{"compound": "Cd1 Ge1 I4", "space_group": "C2/m", "method": "r2SCAN+rVV10", "calculated bandgap [eV]": 2.21}
{"compound": "Ga1 Ni5 Te2", "space_group": "I4/mmm", "method": "r2SCAN+rVV10", "nickel 3d density of states at the Fermi energy per eV per nickel atom": 0.38, "gallium 4s density of states at the Fermi energy per eV per gallium atom": 0.005, "gallium 4p density of states at the Fermi energy per eV per gallium atom": 0.10, "tellurium 5s density of states at the Fermi energy per eV per tellurium atom": 0.005, "tellurium 5p density of states at the Fermi energy per eV per tellurium atom": 0.36}
{"compound": "Co2 Sn2 Y1", "space_group": "P21/m", "method": "DFT-r2SCAN", "electric field gradient V_zz at Y [×10²¹ V/m²]": 3.20, "quadrupole asymmetry parameter for yttrium": 0.49}
{"compound": "B1 Ni2", "space_group": "I4/mcm", "method": "DFT-r2SCAN", "DOS(E_F) [per eV per atom]": 0.57}
{"compound": "As4 F13 Rb1", "space_group": "I-4", "method": "DFT-r2SCAN", "energy above the convex hull [meV/atom]": 0.0, "cohesive energy [eV atom⁻¹]": 3.71, "mass density [g cm⁻³]": 3.62}
{"compound": "C2 Lu1 Ni1", "space_group": "Amm2", "method": "DFT-r2SCAN", "unscreened free-carrier plasma energy ħω_p [eV]": 3.39, "smallest principal Drude plasma energy ħω_p [eV]": 1.88, "energy of the lowest plasmon mode [eV]": 17.69, "onset of interband transitions [eV]": 0.51, "opaque-surface solar absorptance α_sol [%]": 57, "daylight transmission at 10 nm thickness [%]": 31}
{"compound": "Ba1 Na2 O4 Pb1", "space_group": "I-42m", "method": "DFT-r2SCAN", "effective mass of electrons in the (001) plane [m_e]": 0.58, "electron m* (∥ c) [m_e]": 0.46}
{"compound": "Bi3 O2 S3", "space_group": "I4/mmm", "method": "r2SCAN+rVV10", "hole effective mass in the ab plane [m_e]": 0.72}